Calculated properties

- Bi2Se3 [R-3m], at 2 GPa: SG4 mean density of states in a window of roughly ±0.2 eV centred on E_F 0.294 states/eV per atom
- orthorhombic CuSrO2, under uniaxial strain of -1.2% in the [001] direction: WC mean density of states in a window of roughly ±0.2 eV centred on E_F 0.170 states/eV per atom, energy relative to the unstrained structure 1.300 meV/atom, stress along the uniaxial loading direction (positive for tension) -2.428 GPa
- hexagonal SnCu3 [P63/mmc]: OFR2 (remark: doubtful) mean density of states in a window of roughly ±0.2 eV centred on E_F 0.290 states/eV per atom
- tetragonal dichromium boride, pressure: 1.5 GPa: DFT (PBEsol) mean density of states in a window of roughly ±0.2 eV centred on E_F 0.857 states/eV per atom
- tetragonal Sn2Ag5 [P4/mmm]: HSE06 hybrid DFT mean density of states in a window of roughly ±0.2 eV centred on E_F 0.239 states/eV per atom
- B1 tin carbide: WC mean density of states in a window of roughly ±0.2 eV centred on E_F 0.438 states/eV per atom, Fermi velocity averaged over the Fermi surface 6.836 10⁵ m/s
- TiGa7 [Fm-3m], on the lattice of TiAl7: optB88-vdW mean density of states in a window of roughly ±0.2 eV centred on E_F 0.541 states/eV per atom
- HfTa4C3N [Cm], +1% uniaxial strain along [100], other dimensions held: DFT-LDA mean density of states in a window of roughly ±0.2 eV centred on E_F 0.435 states/eV per atom
- tetragonal CuCaAsF [P4/nmm], under uniaxial strain of -0.5% in the [100] direction: r2SCAN meta-GGA mean density of states in a window of roughly ±0.2 eV centred on E_F 0.347 states/eV per atom, energy relative to the unstrained structure 0.038 meV/atom, stress along the uniaxial loading direction (positive for tension) -0.419 GPa
- orthorhombic Ir2VTa3 [Fmm2], with the lattice vectors of Ta3VCo2: DFT-LDA mean density of states in a window of roughly ±0.2 eV centred on E_F 0.742 states/eV per atom
- tetragonal PaAsTe [P4/nmm]: DFT (PBEsol) mean density of states in a window of roughly ±0.2 eV centred on E_F 1.443 states/eV per atom, Hill shear modulus 40.98 GPa, modulus of elasticity (Hill average) 106.9 GPa, second-order elastic constant C11 133.7 GPa, second-order elastic constant C12 67.50 GPa, second-order elastic constant C13 70.95 GPa
- monoclinic Re2Y2CSi2 [C2/m], pressure: 6 GPa: vdW-DF3-opt2 mean density of states in a window of roughly ±0.2 eV centred on E_F 0.535 states/eV per atom